With HSE06 on r2SCAN geometries, we obtain for an O atom (bonded to 2 In and 1 Ga at 1.85 to 2.09 Å) in non-crystalline In-Ga oxide of metal composition In:Ga = 1:2 (defect-free, melt-quenched sample 7) (remark: such values missed their lab check; a learned potential made the glass) a quadrupole coupling C_Q of ¹⁷O of 5.24 MHz. With r2SCAN+rVV10, we obtain for the reaction AlMe2Cl → AlMeCl* + Me* (dissociative adsorption) on bare monoclinic HfO2(-111) (1.31 nm² cell) (remark: other bonds change too; so low a frequency is only rough) a lower bound on the transition state's imaginary frequency of 128 cm-1. Calculations on In/Nb-substituted CaTiO3 in the perovskite structure (1 Ti-site In and 1 Ti-site Nb per 8 f.u.) (lowest-energy configuration found, zero stress, space group P1, pseudocubic axes with a ≤ b ≤ c) with PBEsol on r2SCAN+rVV10 geometries (remark: this method missed its lab check) yield an optical permittivity along a of 5.75, an optical permittivity along b of 5.71 and an optical permittivity along c of 5.65. Calculations on a Si atom (in SiH3; bonded to 3 H, and to Si of the surface) of the adsorbed product of the step Si-H* + SiH3(NiPr2) → Si-SiH3* + HNiPr2 on Si(110) surface with each outermost Si atom capped by one H atom (θ = 0.80 nm⁻²) with r2SCAN ΔSCF on r2SCAN+rVV10 geometries (remark: not checked against measurements; the product may have lower forms) yield a core-level Si 2p3/2 binding-energy shift (relative to Si bonded to 3 H and N in gaseous SiH3(NiPr2)) of -1.68 eV, an initial-state part of the Si 2p3/2 shift (relative to Si bonded to 3 H and N in gaseous SiH3(NiPr2)) of 0.36 eV and a final-state (screening) part of the Si 2p3/2 shift (relative to Si bonded to 3 H and N in gaseous SiH3(NiPr2)) of -2.04 eV. With binary-encounter-Bethe (BEB) theory on G0W0 levels//ωB97X-D3(BJ), we obtain for gaseous AsMe2(SiMe3) (name: dimethyl(trimethylsilyl)arsine) (remark: not checked against measurements) an electron-impact ionization rate coefficient (Maxwellian electrons, kT = 2 eV) of 9.7e-16 m³/s, an electron-impact ionization rate coefficient (Maxwellian electrons, kT = 3 eV) of 6.7e-15 m³/s, an electron-impact ionization rate coefficient (Maxwellian electrons, kT = 5 eV) of 3.9e-14 m³/s and an electron-impact ionization rate coefficient (Maxwellian electrons, kT = 10 eV) of 1.9e-13 m³/s. With r2SCAN, we obtain for a Ti–N defect pair (Ti(Mo)–N(S)) in 2H-moly disulfide in P63/mmc, #194 (2H polytype, at the measured lattice, charge -1, Cs symmetry, local vibrational mode: the highest of 5) an isotope shift of the harmonic wavenumber (¹⁵N in place of ¹⁴N at the defect's N) of -18.6 cm-1. Calculations on an Y–F defect pair (Y(Zr)–F(O)) in monoclinic zirconium(IV) oxide (ground-state structure at each charge state q) with HSEsol (remark: the supercell may bias an open shell's anisotropy; not checked against measurements) yield a slope of the formation energy with tensile biaxial strain in the (001) plane (charge +1, Fermi level at the valence band top) of -93 meV/% and a slope of the formation energy with tensile strain under uniaxial stress along [100] (charge +1, Fermi level at the valence band top) of -19 meV/%. Calculations on the polar Pca2₁ phase of Hf0.5Zr0.5O2 with 3.12 cat.% Be and compensating vacancies on 1.56% of O sites ((111) layer under equibiaxial strain of 0%, one Zr16Hf15BeO63 special quasi-random cell, domain-wall-free polarization reversal through the tetragonal phase) with r2SCAN (remark: the same calculation in r2SCAN+rVV10 missed its lab check; the tetragonal structure is distorted; real films switch at far lower fields) yield an intrinsic coercive field from the path's steepest slope (forward) of 12.8 MV/cm and an intrinsic coercive field from the path's steepest slope (backward) of 9.6 MV/cm.